At the r2SCAN+rVV10 level, As1 Au2 Te1 (#8) shows an elastic shear modulus of 16.1 GPa, a modulus of elasticity in tension of 43.1 GPa, a ν of 0.34, a mass density of 10.5 g cm⁻³, an incompressibility K of 36.7 GPa and a Ranganathan–Ostoja-Starzewski anisotropy index of 6.1.
According to r2SCAN, Ba2 K3 O6 Tc1 (#12) has an enthalpy of formation of -2.04 eV atom⁻¹.
At the r2SCAN level, SrCa3F8 (Pm-3m) shows a d_NN(Ca–F) of 2.38 Å and a d_NN(Sr–F) of 2.45 Å.
According to HSE06, B2 Cu1 O6 Sn1 (#2) has a calculated VBM–CBM gap of 4.01 eV.